First-principles data

transition-state theory on HSE06-D3(BJ)//r2SCAN+rVV10 with a ωB97M-V cluster correction gives the etch step (*O)3SiF + HF(g) → (*O)2SiF2 + *OH (HF breaking the Si-O back bond; biaxially strained by +4%) on OH-terminated SiO2(101) (α-cristobalite, single silanols, 4.9 OH nm⁻²) (1.76 nm² cell) (remark: r2SCAN+rVV10 missed its lab check on barriers; a higher saddle may lie on the way) a log10 of the rate of crossing the barrier in s⁻¹ (from the gas at 1 Torr, per free site, 250 °C) of -6.4, a log10 of the rate of crossing the barrier in s⁻¹ (from the gas at 1 Torr, per free site, 600 °C) of -2.8, a log10 of the rate constant of crossing the barrier in s⁻¹ (from the adsorbed state, 25 °C) of -14.7, a log10 of the rate constant of crossing the barrier in s⁻¹ (from the adsorbed state, 250 °C) of -3.0 and a log10 of the rate constant of crossing the barrier in s⁻¹ (from the adsorbed state, 600 °C) of 3.3.